(CH3)2NNH2 on Ru(0001) with 11.8 preadsorbed F atoms per nm², 1.02 nm² cell | rev-vdW-DF2 | shortest bond from adsorbate N to surface Ru: 2.40 Å | longest C-N bond length within the adsorbate: 1.45 Å | N-N bond length within the adsorbate: 1.36 Å